| crystal | space group | case | method | result |
|---|---|---|---|---|
| BaZnOTe | P6_3mc | 300 K | r2SCAN+rVV10 | a-axis lattice thermal conductivity 3.9 W/mK; κL along b 3.9 W/mK; lattice thermal conductivity along the c axis 2.0 W/mK |
| AlMoO(PO4)2 | P4/ncc | 300 K | r2SCAN+U | κL 1.7 W/mK; isotopically pure lattice thermal conductivity 1.7 W/mK; lattice thermal conductivity κL for 100 nm grains 1.5 W/mK; lattice thermal diffusivity αL 0.82 mm²/s; CV 2.01 MJ/(m³ K); heat-capacity-weighted mean anharmonic linewidth relative to frequency (%) 6.0 |